Relaxed structures from a DFT study of interstitial Na at the Cd core of the Frank partial of interstitial type in CdTe (F-43m)

They can include metastable forms and reference structures, such as a clean host or a free molecule. Learned potentials proposed many of the starting structures, and made any amorphous part.

The defect in the dipole's cell (Cd312NaTe312, charge +1), relaxed in r2SCAN:
625
Lattice="24.1519 -24.6526 0.0031 23.9229 24.6526 -0.1369 0 0 18.5481" pbc="T T T"
Te 33.345 -8.588 -0.062
Cd 28.077 -7.098 -0.057
Cd 38.848 -4.956 -0.095
Te 22.659 -0.446 -0.055
Cd 25.38 0.464 -0.063
Te 25.323 3.317 -0.071
Cd 28.034 4.253 -0.08
Te 19.874 7.125 -0.075
Te 28.05 7.109 -0.094
Te 35.93 8.105 -0.101
Cd 30.703 8.176 -0.108
Cd 38.501 9.362 -0.106
Te 30.763 11.039 -0.117
Te 14.648 11.581 -0.068
Cd 27.904 -18.452 -0.027
Te 27.906 -15.636 -0.027
Cd 30.601 -14.807 -0.028
Te 14.694 -12.463 0.025
Te 30.606 -11.991 -0.037
Te 22.649 -11.824 -0.025
Cd 33.379 -11.44 -0.046
Cd 17.273 -11.225 -0.002
Cd 25.318 -10.843 -0.035
Te 9.513 -9.45 0
Te 17.38 -8.384 -0.006
Cd 36.155 -8.231 -0.012
Cd 12.065 -8.141 0.023
Te 25.372 -8.001 -0.043
Cd 19.965 -7.155 -0.027
Te 36.093 -5.396 0.038
Te 12.233 -5.316 0.048
Cd 6.758 -5.095 0.013
Te 20 -4.296 -0.03
Cd 22.678 -3.304 -0.046
Te 6.692 -2.278 0
Cd 17.073 0.3 -0.037
Te 17.03 3.306 0.011
Te 33.522 3.589 -0.009
Cd 19.754 4.242 -0.049
Cd 35.866 5.292 -0.045
Te 11.858 8.519 0.02
Cd 14.7 8.718 -0.044
Cd 36.925 -0.187 0.341
Cd 11.822 5.763 0.296
Cd 37.916 2.111 1.584
Te 8.042 1.551 2.009
Cd 40.45 -1.446 2.133
Cd 13.669 -1.013 2.095
Cd 45.477 2.398 2.143
Cd 32.131 -7.429 2.245
Te 40.257 -5.84 2.198
Cd 43.013 -5.192 2.184
Te 16.024 -4.665 2.241
Cd 26.788 -3.308 2.246
Te 43.079 -2.376 2.151
Cd 8.039 -1.244 2.233
Te 34.842 -0.978 2.181
Te 26.817 -0.45 2.246
Cd 29.544 0.457 2.229
Te 40.532 1.36 2.214
Cd 5.338 2.382 2.186
Te 29.437 3.323 2.248
Te 12.863 4.075 2.234
Cd 23.91 4.226 2.25
Cd 40.029 5.833 2.19
Te 23.968 7.078 2.232
Te 32.07 7.308 2.243
Cd 26.665 8.031 2.224
Cd 18.597 8.198 2.245
Cd 34.52 8.799 2.236
Te 26.734 10.88 2.209
Te 18.65 11.057 2.228
Te 34.674 11.628 2.216
Cd 21.376 11.852 2.219
Cd 29.389 11.93 2.205
Te 21.412 14.691 2.198
Te 29.457 14.78 2.191
Cd 24.1 15.598 2.194
Cd 16.108 15.988 2.216
Cd 32.046 15.985 2.189
Te 24.096 18.431 2.175
Cd 26.746 19.422 2.18
Cd 24.1 23.221 2.164
Te 24.18 -23.263 2.278
Te 29.18 -19.458 2.279
Te 21.374 -19.445 2.312
Cd 24.004 -18.427 2.302
Te 16.036 -16.019 2.328
Te 31.913 -15.778 2.281
Te 23.958 -15.603 2.298
Cd 18.642 -14.871 2.313
Cd 26.617 -14.64 2.288
Te 34.69 -12.404 2.301
Te 18.677 -12.045 2.31
Te 26.634 -11.811 2.287
Cd 29.337 -10.951 2.279
Cd 21.293 -10.913 2.294
Te 37.476 -9.187 2.311
Te 21.342 -8.068 2.288
Te 29.372 -8.113 2.268
Cd 15.964 -7.519 2.284
Cd 24.013 -7.072 2.277
Te 8.223 -5.839 2.307
Te 32.149 -4.541 2.254
Te 24.079 -4.221 2.264
Cd 34.94 -4.026 2.251
Cd 18.589 -3.399 2.29
Te 2.816 -2.397 2.322
Te 18.532 -0.517 2.285
Cd 21.235 0.465 2.26
Te 21.178 3.326 2.267
Cd 32.066 4.435 2.29
Cd 15.651 4.557 2.254
Te 37.4 4.722 2.275
Cd 7.68 6.069 2.279
Te 15.849 7.469 2.264
Cd 13.36 12.615 2.274
Cd 13.296 -11.703 2.352
Te 13.437 -8.871 2.37
Cd 10.802 -4.585 2.36
Te 10.863 -1.747 2.436
Cd 10.531 9.426 2.372
Cd 36.898 -0.024 4.053
Te 38.932 -2.054 4.416
Cd 11.777 5.431 4.447
Cd 38.916 -4.87 4.494
Cd 44.366 -1.436 4.472
Te 3.968 1.439 4.492
Te 44.326 1.374 4.495
Cd 8.934 2.35 4.541
Te 41.394 5.08 4.525
Te 28.036 7.105 4.548
Te 35.951 7.997 4.524
Cd 38.506 9.311 4.509
Te 22.688 10.858 4.535
Te 30.75 11.047 4.537
Cd 25.375 11.805 4.528
Cd 17.393 12.127 4.549
Cd 33.28 12.391 4.545
Te 25.43 14.649 4.512
Te 17.389 14.962 4.536
Cd 20.128 15.676 4.525
Cd 28.085 15.665 4.507
Te 20.133 18.5 4.509
Te 28.098 18.502 4.491
Cd 22.813 19.401 4.502
Te 22.84 22.232 4.482
Cd 25.469 -22.249 4.563
Te 25.28 -19.423 4.616
Cd 20.088 -18.515 4.646
Cd 27.92 -18.452 4.6
Te 20.015 -15.707 4.635
Te 27.915 -15.632 4.6
Cd 30.604 -14.786 4.582
Cd 22.647 -14.649 4.621
Te 14.708 -12.507 4.648
Te 30.63 -11.966 4.594
Te 22.647 -11.819 4.618
Cd 33.396 -11.356 4.613
Cd 17.268 -11.219 4.619
Cd 25.318 -10.847 4.609
Te 33.363 -8.51 4.586
Te 17.362 -8.374 4.599
Te 25.364 -8.006 4.6
Cd 36.148 -8.028 4.575
Cd 19.958 -7.174 4.607
Cd 28.069 -7.11 4.591
Cd 6.792 -5.063 4.606
Te 36.099 -5.142 4.598
Te 20.007 -4.315 4.588
Te 28.134 -4.254 4.58
Cd 14.703 -3.912 4.63
Cd 30.876 -3.449 4.577
Cd 22.681 -3.309 4.579
Te 6.808 -2.235 4.577
Cd 4.12 -1.377 4.619
Te 22.666 -0.453 4.568
Te 30.924 -0.539 4.559
Cd 17.117 0.388 4.609
Cd 25.387 0.458 4.562
Cd 41.707 2.297 4.61
Te 16.982 3.339 4.569
Te 25.319 3.311 4.569
Te 33.546 3.419 4.557
Cd 19.732 4.238 4.576
Cd 28.026 4.248 4.568
Te 8.964 5.153 4.603
Cd 35.857 5.164 4.636
Te 19.873 7.121 4.564
Cd 22.594 8.005 4.552
Cd 30.68 8.185 4.567
Te 11.841 8.277 4.624
Cd 14.652 8.678 4.574
Te 14.622 11.537 4.597
Te 9.502 -9.429 4.665
Cd 12.035 -8.081 4.689
Te 14.579 -1.058 4.684
Cd 33.577 0.512 4.651
Te 12.141 -5.249 4.754
Te 11.678 1.752 4.933
Cd 11.522 -1.106 5.068
Cd 37.727 2.044 5.561
Cd 40.45 -1.403 6.707
Te 40.233 -5.831 6.813
Cd 42.982 -5.17 6.82
Te 43.066 -2.356 6.784
Te 7.637 1.397 6.808
Te 40.261 1.39 6.816
Cd 45.542 2.375 6.827
Cd 39.937 5.788 6.824
Te 34.687 11.567 6.845
Cd 29.37 11.945 6.848
Te 21.424 14.685 6.841
Te 29.441 14.79 6.836
Cd 24.109 15.602 6.833
Cd 16.091 15.998 6.841
Cd 32.023 16.004 6.845
Te 24.116 18.436 6.82
Cd 26.769 19.429 6.81
Cd 24.104 23.236 6.796
Te 24.257 -23.244 6.921
Te 29.19 -19.404 6.931
Cd 24.004 -18.432 6.935
Te 31.906 -15.723 6.914
Te 23.967 -15.607 6.936
Cd 18.609 -14.882 6.944
Cd 26.629 -14.648 6.925
Te 34.698 -12.427 6.914
Te 18.655 -12.051 6.941
Te 26.642 -11.818 6.924
Cd 29.345 -10.956 6.916
Cd 21.274 -10.922 6.935
Te 37.438 -9.092 6.894
Te 21.328 -8.076 6.929
Te 29.379 -8.115 6.909
Cd 15.991 -7.59 6.945
Cd 32.128 -7.385 6.908
Cd 24 -7.079 6.918
Te 16.109 -4.742 6.925
Te 32.152 -4.51 6.899
Te 24.049 -4.228 6.909
Cd 34.935 -3.881 6.899
Cd 18.633 -3.39 6.908
Cd 26.756 -3.317 6.902
Te 2.828 -2.386 6.921
Te 34.894 -0.907 6.867
Te 18.571 -0.514 6.905
Te 26.784 -0.46 6.89
Cd 29.507 0.443 6.883
Cd 21.262 0.465 6.888
Cd 5.03 2.441 6.892
Te 21.164 3.326 6.895
Te 29.444 3.309 6.876
Cd 23.894 4.223 6.883
Cd 32.121 4.325 6.9
Te 37.39 4.499 6.904
Cd 7.704 6.138 6.91
Te 23.962 7.075 6.872
Te 32.091 7.225 6.855
Te 15.832 7.438 6.896
Cd 26.657 8.029 6.866
Cd 18.596 8.19 6.884
Cd 34.536 8.732 6.851
Cd 10.544 9.379 6.913
Te 26.724 10.879 6.851
Te 18.653 11.045 6.867
Cd 21.38 11.845 6.854
Cd 13.342 12.696 6.893
Te 21.382 -19.464 6.964
Te 16.009 -16.054 6.965
Cd 13.302 -11.746 6.964
Te 13.451 -8.914 6.976
Te 8.158 -5.822 6.963
Cd 8.058 -1.41 6.964
Cd 15.913 4.496 6.962
Cd 10.695 -4.509 7.093
Te 12.981 4.682 7.099
Te 10.739 -1.735 7.598
Te 11.99 2.106 7.642
Cd 37.066 -0.067 8.532
Te 14.55 -0.914 8.82
Cd 9.2 2.512 8.802
Te 39.014 -2.082 9.045
Cd 38.892 -4.892 9.127
Cd 44.322 -1.433 9.132
Te 44.209 1.38 9.11
Te 35.972 7.926 9.14
Cd 38.499 9.308 9.146
Te 20.132 18.526 9.136
Te 28.063 18.489 9.146
Cd 22.813 19.424 9.13
Te 22.814 22.256 9.111
Te 27.923 -15.619 9.25
Cd 30.617 -14.773 9.249
Te 30.639 -11.956 9.239
Te 22.642 -11.832 9.249
Cd 33.414 -11.376 9.239
Cd 25.312 -10.855 9.24
Te 33.37 -8.517 9.221
Te 25.36 -8.015 9.234
Cd 36.139 -7.966 9.2
Cd 19.957 -7.165 9.248
Cd 28.065 -7.12 9.231
Te 36.072 -5.076 9.222
Te 19.994 -4.306 9.246
Te 28.125 -4.266 9.219
Cd 14.686 -3.753 9.16
Cd 30.859 -3.435 9.223
Cd 22.67 -3.312 9.235
Te 22.651 -0.454 9.22
Te 30.88 -0.544 9.212
Cd 17.076 0.293 9.236
Cd 25.373 0.454 9.215
Te 3.895 1.428 9.247
Cd 41.559 2.272 9.172
Te 25.31 3.308 9.2
Te 33.534 3.318 9.186
Cd 19.753 4.237 9.228
Cd 28.02 4.237 9.19
Cd 35.792 5.092 9.244
Te 41.357 5.068 9.152
Te 9.049 5.249 9.217
Te 19.873 7.12 9.204
Te 28.042 7.097 9.177
Cd 22.591 8.005 9.192
Cd 30.691 8.175 9.154
Cd 14.706 8.707 9.219
Te 22.68 10.857 9.18
Te 30.755 11.037 9.155
Te 14.666 11.568 9.172
Cd 25.366 11.8 9.17
Cd 17.43 12.168 9.185
Cd 33.297 12.358 9.167
Te 25.415 14.643 9.159
Te 17.399 14.999 9.161
Cd 20.139 15.702 9.153
Cd 28.067 15.655 9.157
Cd 25.416 -22.23 9.286
Te 25.274 -19.407 9.261
Cd 20.057 -18.528 9.274
Cd 27.914 -18.436 9.252
Te 19.996 -15.718 9.262
Cd 22.631 -14.664 9.25
Te 14.692 -12.51 9.291
Cd 17.263 -11.247 9.269
Te 9.512 -9.459 9.286
Te 17.375 -8.403 9.267
Cd 12.063 -8.146 9.303
Te 12.234 -5.321 9.324
Cd 6.752 -5.086 9.295
Te 6.685 -2.271 9.28
Cd 4.02 -1.389 9.272
Cd 33.613 0.288 9.293
Te 17.03 3.299 9.287
Te 11.863 8.523 9.293
Cd 11.824 5.765 9.565
Cd 37.692 2.13 9.879
Te 8.056 1.553 11.281
Te 37.48 -9.192 11.422
Te 43.006 -2.347 11.45
Cd 40.384 -1.375 11.402
Cd 13.672 -1.016 11.366
Cd 32.077 4.397 11.42
Cd 24.071 23.226 11.444
Te 29.402 -8.092 11.546
Cd 32.164 -7.366 11.548
Te 40.223 -5.812 11.458
Cd 42.97 -5.169 11.451
Te 16.025 -4.676 11.514
Te 32.203 -4.481 11.519
Te 24.066 -4.232 11.547
Cd 26.775 -3.32 11.55
Cd 8.044 -1.242 11.507
Te 35.09 -0.74 11.548
Te 26.787 -0.462 11.535
Cd 29.513 0.433 11.545
Cd 21.234 0.462 11.537
Te 40.171 1.411 11.481
Cd 5.356 2.387 11.458
Cd 45.41 2.375 11.456
Te 21.178 3.323 11.544
Te 29.43 3.305 11.502
Te 12.864 4.076 11.503
Cd 23.911 4.221 11.528
Te 37.372 4.427 11.514
Cd 15.653 4.554 11.528
Cd 39.897 5.767 11.455
Te 23.967 7.073 11.509
Te 32.088 7.273 11.464
Te 15.851 7.466 11.534
Cd 26.664 8.025 11.495
Cd 18.597 8.2 11.521
Cd 34.583 8.699 11.474
Te 26.73 10.875 11.485
Te 18.651 11.06 11.508
Te 34.702 11.543 11.475
Cd 21.375 11.859 11.497
Cd 29.382 11.928 11.477
Cd 13.363 12.613 11.485
Te 21.408 14.698 11.481
Te 29.454 14.778 11.467
Cd 24.094 15.607 11.475
Cd 16.103 16.018 11.481
Cd 32.039 15.991 11.465
Te 24.085 18.442 11.461
Cd 26.736 19.428 11.462
Te 24.129 -23.258 11.566
Te 21.364 -19.457 11.592
Te 29.189 -19.454 11.552
Cd 23.992 -18.426 11.578
Te 16 -16.071 11.598
Te 31.916 -15.772 11.554
Te 23.955 -15.602 11.572
Cd 18.604 -14.902 11.584
Cd 26.615 -14.634 11.56
Te 34.694 -12.398 11.576
Te 18.661 -12.07 11.582
Te 26.644 -11.804 11.558
Cd 13.3 -11.733 11.616
Cd 21.276 -10.928 11.567
Cd 29.348 -10.93 11.553
Te 13.441 -8.898 11.638
Te 21.333 -8.081 11.563
Cd 15.963 -7.532 11.556
Cd 24.004 -7.083 11.555
Te 8.222 -5.835 11.582
Cd 10.803 -4.585 11.634
Cd 34.967 -3.715 11.553
Cd 18.587 -3.405 11.566
Te 2.789 -2.39 11.6
Te 18.53 -0.522 11.561
Cd 7.688 6.074 11.55
Cd 10.534 9.431 11.643
Te 10.866 -1.748 11.711
Na 37.515 0.791 13.219
Te 36.092 -5.382 13.625
Cd 33.574 0.536 13.625
Cd 36.166 -8.207 13.731
Cd 11.781 5.431 13.717
Cd 25.476 -22.248 13.817
Cd 38.84 -4.847 13.755
Te 6.806 -2.233 13.847
Te 38.854 -2.013 13.772
Cd 44.311 -1.42 13.763
Te 22.66 -0.454 13.849
Cd 25.377 0.461 13.849
Te 3.973 1.44 13.754
Te 44.152 1.391 13.777
Cd 41.511 2.34 13.781
Cd 8.948 2.35 13.812
Te 16.982 3.344 13.846
Te 25.33 3.314 13.845
Te 33.439 3.477 13.762
Cd 28.045 4.247 13.827
Cd 35.82 5.021 13.849
Te 41.339 5.122 13.794
Te 19.873 7.123 13.841
Te 28.049 7.104 13.813
Te 35.994 7.88 13.782
Cd 22.595 8.005 13.828
Cd 30.702 8.165 13.794
Cd 14.654 8.684 13.837
Cd 38.505 9.291 13.786
Te 22.687 10.859 13.811
Te 30.76 11.031 13.792
Te 14.613 11.542 13.833
Cd 25.374 11.804 13.803
Cd 17.381 12.144 13.819
Cd 33.293 12.37 13.775
Te 25.428 14.648 13.787
Te 17.367 14.982 13.807
Cd 20.108 15.693 13.796
Cd 28.083 15.662 13.783
Te 20.099 18.519 13.779
Te 28.098 18.5 13.763
Cd 22.781 19.416 13.778
Te 22.79 22.25 13.76
Te 25.282 -19.424 13.882
Cd 20.055 -18.516 13.905
Cd 27.921 -18.456 13.871
Te 19.999 -15.706 13.906
Te 27.904 -15.638 13.872
Cd 30.593 -14.802 13.855
Cd 22.633 -14.65 13.89
Te 14.708 -12.524 13.92
Te 30.608 -11.984 13.869
Te 22.644 -11.82 13.888
Cd 33.37 -11.389 13.894
Cd 17.265 -11.226 13.892
Cd 25.316 -10.846 13.877
Te 9.509 -9.448 13.921
Te 33.352 -8.55 13.861
Te 17.361 -8.38 13.873
Te 25.372 -8.005 13.872
Cd 19.956 -7.177 13.881
Cd 28.078 -7.105 13.865
Cd 6.789 -5.061 13.879
Te 20.005 -4.317 13.866
Te 28.171 -4.25 13.863
Cd 14.704 -3.918 13.901
Cd 30.93 -3.454 13.859
Cd 22.678 -3.31 13.861
Cd 4.119 -1.377 13.883
Te 30.939 -0.538 13.861
Cd 17.118 0.392 13.884
Cd 19.734 4.24 13.853
Te 8.968 5.153 13.874
Te 11.844 8.275 13.893
Cd 12.039 -8.092 13.951
Te 12.145 -5.259 14.023
Te 14.583 -1.063 13.955
Te 11.692 1.754 14.209
Cd 11.532 -1.103 14.341
Cd 36.6 -2.052 15.801
Cd 40.435 -1.407 16.019
Cd 45.535 2.382 16.023
Te 37.429 -9.157 16.136
Te 40.18 -5.806 16.091
Cd 42.935 -5.179 16.097
Cd 35.139 -4.239 16.125
Te 43.042 -2.357 16.096
Te 35.281 0.552 16.102
Te 7.646 1.394 16.075
Te 40.145 1.382 16.088
Cd 39.961 5.839 16.143
Te 23.972 7.078 16.145
Te 32.094 7.271 16.118
Cd 26.67 8.029 16.132
Cd 34.563 8.735 16.061
Te 26.733 10.878 16.121
Te 18.641 11.054 16.137
Te 34.693 11.573 16.087
Cd 21.371 11.849 16.126
Cd 29.387 11.928 16.11
Te 21.412 14.689 16.106
Te 29.449 14.777 16.103
Cd 24.1 15.601 16.102
Cd 16.063 16.019 16.116
Cd 32.029 15.996 16.099
Te 24.109 18.437 16.079
Cd 26.764 19.426 16.079
Cd 24.109 23.235 16.05
Te 24.247 -23.245 16.16
Te 21.379 -19.458 16.209
Te 29.188 -19.411 16.202
Cd 24.002 -18.428 16.197
Te 31.898 -15.739 16.185
Te 23.96 -15.605 16.203
Cd 18.617 -14.863 16.223
Cd 26.623 -14.648 16.197
Te 34.694 -12.455 16.183
Te 18.66 -12.035 16.217
Te 26.634 -11.818 16.195
Cd 13.306 -11.74 16.231
Cd 29.337 -10.955 16.19
Cd 21.282 -10.914 16.209
Te 13.453 -8.909 16.245
Te 21.336 -8.068 16.202
Te 29.386 -8.117 16.181
Cd 15.992 -7.586 16.217
Cd 32.142 -7.391 16.178
Cd 24.009 -7.071 16.188
Te 8.163 -5.829 16.227
Te 16.108 -4.738 16.2
Te 32.274 -4.524 16.153
Te 24.068 -4.22 16.183
Cd 18.632 -3.385 16.183
Cd 26.779 -3.31 16.171
Te 2.83 -2.389 16.184
Cd 8.062 -1.413 16.232
Te 18.569 -0.509 16.182
Te 26.799 -0.451 16.168
Cd 21.259 0.471 16.167
Cd 29.521 0.462 16.157
Cd 5.038 2.434 16.154
Te 21.172 3.332 16.17
Te 29.453 3.325 16.155
Cd 23.905 4.227 16.156
Cd 32.114 4.386 16.155
Cd 15.91 4.509 16.237
Te 37.374 4.631 16.199
Cd 7.702 6.123 16.184
Te 15.824 7.453 16.172
Cd 18.59 8.197 16.156
Cd 10.537 9.357 16.184
Cd 13.351 12.65 16.157
Te 16.009 -16.012 16.261
Cd 10.698 -4.513 16.359
Te 12.979 4.687 16.375
Te 10.742 -1.74 16.866
Te 11.993 2.11 16.92
Cd 37.556 2.023 17.174
Te 14.547 -0.908 18.097
Cd 9.196 2.507 18.08
Te 44.292 1.383 18.347
Cd 41.638 2.238 18.324
Cd 14.683 -3.748 18.433
Cd 30.946 -3.459 18.441
Te 38.933 -2.107 18.356
Cd 44.38 -1.425 18.394
Cd 33.535 0.691 18.414
Te 41.395 5.042 18.416
Te 22.681 10.859 18.446
Cd 25.37 11.798 18.438
Cd 33.302 12.365 18.412
Te 25.418 14.641 18.423
Te 17.383 15 18.427
Cd 28.074 15.647 18.422
Cd 20.129 15.692 18.425
Te 20.129 18.515 18.392
Te 28.067 18.483 18.41
Cd 22.812 19.41 18.396
Te 22.854 22.242 18.377
Cd 25.421 -22.237 18.523
Te 25.263 -19.415 18.523
Cd 20.079 -18.522 18.532
Te 20.008 -15.711 18.534
Cd 22.642 -14.657 18.524
Te 28.182 -4.24 18.48
Cd 4.028 -1.395 18.535
Te 30.967 -0.525 18.456
Te 3.9 1.423 18.506
Te 9.046 5.245 18.495
Cd 22.594 8.008 18.46
Cd 17.415 12.167 18.458
